{"compound": "Mn3Co2O5", "space_group": "R-3m, no. 166", "system": "-2.25% biaxial strain parallel to (11-20), zero out-of-plane strain", "method": "CHGNet 0.3.0 (machine-learned potential)", "total energy per atom referenced to zero strain [meV/atom]": 8.463, "average in-plane stress (tensile positive) [GPa]": -5.599}
{"compound": "NiPtO4", "system": "ultrathin sheet, ε_biax = +4% in plane", "method": "PBEsol", "total energy per atom referenced to zero strain [meV/atom]": 40.28, "mean in-plane 2D stress (positive = tensile) [N/m]": 6.149}